{"compound": "α-cristobalite SiO2(101) with 4.9 single silanols per nm²", "system": "band of the Si-O stretch of OH bonded to Si (mixed with the motion of the slab's own bonds; 2 modes per cell) at the reacting site before the step O-HfCl3* + tBuOH → O-HfCl2(OtBu)* + HCl (earlier: HfCl4 binds at O-H and loses Cl as HCl), 1.6 nm² cell", "method": "r2SCAN+rVV10", "remark": "such values missed their lab check in r2SCAN+rVV10", "ω_harm (intensity-weighted mean) [cm-1]": 983, "harmonic wavenumber with deuterium substituted for hydrogen [cm-1]": 958}